Calculated properties

GGA-PBEsol run on AuCu3-type Pd₃Np, neutral palladium self-interstitial, palladium-rich, 32 atoms/cell finished: E_form = 1.29 eV
r²SCAN run on BaSr15 in P4/mmm, neutral Sr vacancy (site 5 of 7), 32-atom cell, Sr-rich finished: E_form = 1.16 eV
HSE06 run on Cu₅Ni₅Sc₂ in Pmmm, neutral scandium self-interstitial, 24-atom cell, chemical potentials of the pure elements (remark: doubtful: it includes the strain energy of another functional's geometry) finished: E_form = 0.91 eV
OFR2 run on AgMg₂GeTe₄ in I-42m, neutral vacancy on the germanium sublattice, 32-atom cell, chemical potentials of the pure elements (remark: doubtful: it includes the strain energy of another functional's geometry) finished: E_form = 0.47 eV
LDA run on Co₂NiTe₄ in I4₁/amd, neutral cobalt on the nickel site, 28-atom cell, chemical potentials of the pure elements (remark: doubtful: it includes the strain energy of another functional's geometry) finished: E_form = 0.50 eV
r²SCAN run on Al₇InN₈ in Cm, neutral vacancy on the aluminum sublattice (site 2 of 5), 32-atom cell, chemical potentials of the pure elements finished: E_form = 9.02 eV
r²SCAN+SOC run on NbZr₂CN₂ in I4/mmm, neutral nitrogen on the carbon site, 30-atom cell, chemical potentials of the pure elements (remark: doubtful: it includes the strain energy of another functional's geometry) finished: E_form = -1.17 eV
HSE06 run on Zr₃Li in I4/mmm, neutral lithium on the zirconium site (site 2 of 2), zirconium-rich, 32 atoms/cell (remark: doubtful: it includes the strain energy of another functional's geometry) finished: E_form = -0.30 eV
r²SCAN run on PdGeTe in P2₁3, neutral vacancy on the palladium sublattice, 24-atom cell, chemical potentials of the pure elements finished: E_form = 2.10 eV
PET-OMat-S (machine-learned potential) run on GaNiCoSc in F-43m, neutral scandium on the gallium site, 32-atom cell, chemical potentials of the pure elements finished: E_form = 0.68 eV
GGA-PBEsol run on AlMg₃Sr₄ in P4/mmm, neutral strontium on the magnesium site (8-fold site), 32-atom cell, chemical potentials of the pure elements finished: E_form = 0.56 eV
r²SCAN+SOC run on Sc2HfB6 in P6/mmm, neutral Hf-on-Sc antisite, 27-atom cell, from the pure elements (remark: doubtful: it includes the strain energy of another functional's geometry) finished: E_form = -0.52 eV
BLYP run on Zn₂Hg₃SeTe₄ in Imm2, neutral vacancy on the mercury sublattice (site 3 of 3), 30-atom cell, chemical potentials of the pure elements (remark: doubtful: it includes the strain energy of another functional's geometry) finished: E_form = 0.77 eV
SevenNet-0 (machine-learned potential) run on Zr2NiAu3Al2 in P3m1, neutral Zr vacancy (next to 6 Al, 7 Au and 1 Ni), 32-atom cell, from the pure elements finished: E_form = 1.87 eV
r²SCAN run on U₂Cs₂O₇ in C2/m, neutral vacancy on the oxygen sublattice (3-fold site), 33-atom cell, chemical potentials of the pure elements (remark: doubtful: it includes the strain energy of another functional's geometry) finished: E_form = 5.20 eV
HSE06+D3(BJ) run on Sn₃ZrS₇Se in Pm, neutral vacancy on the sulfur sublattice (site 3 of 7), 36-atom cell, chemical potentials of the pure elements (remark: doubtful: it includes the strain energy of another functional's geometry) finished: E_form = 2.11 eV
r²SCAN+D3(BJ) run on Cd₇S₃SeTe₃ in R3m, neutral vacancy on the tellurium sublattice (site 1 of 3), 42-atom cell, chemical potentials of the pure elements (remark: doubtful: it includes the strain energy of another functional's geometry) finished: E_form = 2.50 eV
r²SCAN+D3(BJ) run on spinel SnGe₂N₄, neutral vacancy on the germanium sublattice, 28-atom cell, chemical potentials of the pure elements finished: E_form = 8.07 eV
GGA-PBEsol run on Nb₄BaLi₃O₁₂ in Im-3, neutral vacancy on the oxygen sublattice, 40-atom cell, chemical potentials of the pure elements finished: E_form = 6.02 eV
HSE06 run on In₂CuLiS₄ in I-4, neutral vacancy on the lithium sublattice, 40-atom cell, chemical potentials of the pure elements (remark: doubtful: it includes the strain energy of another functional's geometry) finished: E_form = 3.78 eV
r²SCAN+rVV10 run on Li2SnS3 in C2/c, neutral Sn-on-S antisite (site 2 of 3), 24-atom cell, from the pure elements (remark: doubtful: it includes the strain energy of another functional's geometry) finished: E_form = 2.58 eV
SOGGA run on Chevrel-phase YMo6S8 in R-3, neutral Y interstitial, 30-atom cell, from the pure elements (remark: doubtful: it includes the strain energy of another functional's geometry) finished: E_form = -1.76 eV
r²SCAN+rVV10 run on NbSiC₂ in Pmn2₁, neutral vacancy on the carbon sublattice (next to 3 Nb and 1 Si), 32-atom cell, chemical potentials of the pure elements (remark: doubtful: it includes the strain energy of another functional's geometry) finished: E_form = 1.18 eV
rVV10 run on Pd₃Zr₂Te₁₀ in P-1, neutral vacancy on the tellurium sublattice (site 5 of 5), 30-atom cell, chemical potentials of the pure elements finished: E_form = 1.25 eV